AlNi7Sb2P2 [I4/mmm] / DFT (r2SCAN) / L*: 83 / a* coordinate in CIELAB color space: 3 / b* value: 3 / metric chroma C*ab: 4